Simulation summary

Compound & Space group & Method & Remark & Formation energy [eV per atom] & measured \\
\hline
Zr$_{4}$CN & I$\bar{4}$m2 & PBEsol & - & -1.02 & - \\
HfNiCuAl & P$\bar{3}$m1 & SevenNet-0 (machine-learned potential) & - & -0.51 & - \\
Re2Sn2S7Se & P3m1 & TM & doubtful: it includes the strain energy of another functional's geometry & -0.29 & - \\
LuFeZn$_{4}$ & F$\bar{4}$3m & PBEsol & - & -0.14 & - \\
Co$_{2}$Pt$_{2}$Rh$_{3}$ & R3m & MACE-MPA-0 (machine-learned potential) & - & 0.03 & - \\
Fe$_{2}$PtPd$_{2}$Ni$_{2}$ & C2/m & PBEsol & - & -0.07 & - \\
SiSn & P63mc & MACE-MPA-0 (machine-learned potential) & - & 0.14 & - \\
AsS & C2/c & LDA & doubtful: it includes the strain energy of another functional's geometry & -0.14 & formation enthalpy -31 kJ/mol (β, 298.15 K) \\